Computed values

We ran derived from G0W0 with the Bethe-Salpeter equation (from r²SCAN) and from G0W0@r²SCAN on B2Li2Se5 [Cmcm, No. 63] and found that its exciton binding-energy-to-gap ratio (lowest singlet, smallest direct QP gap from G0W0) is 24.2 %.
When B2PbSe4 [P21/c, No. 14] is calculated with derived from the Wannier-Mott model (on r²SCAN's masses and permittivity) and from G0W0@r²SCAN, the exciton binding-energy-to-gap ratio (lowest singlet, smallest direct QP gap from G0W0) is 2.5 %.
We ran derived from G0W0 with the Bethe-Salpeter equation (from r²SCAN) and from G0W0@r²SCAN on AuGaI4 [P2/c, No. 13] and found that its exciton binding-energy-to-gap ratio (lowest singlet, smallest direct QP gap from G0W0) is 12.3 %.